Simulation summary

HSE06 gives an Au interstitial defect (Au_i) in normal spinel magnesium aluminum oxide (remark: a lower state may be missing; spin-orbit coupling matters here, and is left out; less sure for a partly filled d or f shell; the carriers may be the host's own; a charge may not be stable; the host's gap may be too narrow; this method missed its lab check) an E(3+/4+) - E_VBM of 0.61 eV and an E_CBM - E(3+/4+) of 6.58 eV.
G0W0@r2SCAN + r2SCAN relaxation energies predicts that Ta on Al's site in Ga3AlP4 in P-43m (an ordered alloy) (remark: spin-orbit coupling matters here, and is left out; less sure for a partly filled d or f shell; not converged with the cell's size; not checked against measurements) has an E(+/2+) - E_VBM of 0.65 eV.
r2SCAN+rVV10 on r2SCAN geometries gives an extra Ru atom in amorphous Y2O3 (mean over cells' lowest sites) (remark: not checked against measurements; a learned potential made the glass; charge or spin leaves the guest in some cells) an E(-/0) - E_VBM of 3.68 eV.
DD-RSH-CAM predicts that Na on Zn's site in MgZn3Se4 in P-43m (an ordered alloy) (remark: a lower state may be missing; a charge may not be stable; this method missed its lab check) has an E(0/+) - E_VBM of 0.35 eV, an E_CBM - E(0/+) of 3.03 eV, an E(-/0) - E_VBM of 0.51 eV and an E_CBM - E(-/0) of 2.87 eV.